[DFT-PBEsol] cubic perovskite BaMoO₃, pressurized to 4 GPa (remark: without LO-TO splitting): highest zone-center phonon frequency = 592 cm⁻¹
[DFT-PBEsol] RuIr in No. 123, under biaxial strain of +1.5% in the (001) plane (remark: without LO-TO splitting): highest zone-center phonon frequency = 172 cm⁻¹
[SCAN] molybdenum diselenide, freestanding sheet (remark: without LO-TO splitting): highest zone-center phonon frequency = 350 cm⁻¹
[DFT-PBEsol] ordered Mo₀.₅W₀.₅S₂, freestanding sheet, +6% equibiaxial in-plane strain (remark: without LO-TO splitting): highest zone-center phonon frequency = 426 cm⁻¹
[DFT-PBE] WC-type niobium nitride in No. 187, -2.4% (0001) biaxial strain, out-of-plane dimension fixed (remark: without LO-TO splitting): highest zone-center phonon frequency = 564 cm⁻¹
[GFN1-xTB (tight binding)] Ga₃PAs₂ in No. 156, under biaxial strain of -0.75% in the (0001) plane (remark: without LO-TO splitting): highest zone-center phonon frequency = 313 cm⁻¹
[SevenNet-0 (machine-learned potential)] L10 TiGa in P4/mmm, +2.4% biaxial strain in the (001) plane (remark: without LO-TO splitting): highest zone-center phonon frequency = 196 cm⁻¹
[PET-MAD-S 1.6 (machine-learned potential)] B₂NP in No. 160, under biaxial strain of -1% in the (0001) plane (remark: without LO-TO splitting): highest zone-center phonon frequency = 1009 cm⁻¹
[DFT-r2SCAN] nickel chloride, freestanding sheet, +2.4% equibiaxial in-plane strain (remark: without LO-TO splitting): highest zone-center phonon frequency = 277 cm⁻¹
[SevenNet-0 (machine-learned potential)] BaSr₂Hf₃O₉ in No. 123 (remark: without LO-TO splitting): highest zone-center phonon frequency = 783 cm⁻¹
[SevenNet-0 (machine-learned potential)] LaScGa₂O₆ in No. 123 (remark: without LO-TO splitting): highest zone-center phonon frequency = 781 cm⁻¹
[DFT-PBEsol] tetragonal perovskite lead titanate, +0.8% [110] uniaxial strain (remark: without LO-TO splitting): highest zone-center phonon frequency = 639 cm⁻¹ [experiment: unstrained PbTiO3 (tetragonal, P4mm): highest zone-centre phonon 794 cm⁻¹ (single crystal, A1(LO3) mode, Raman)]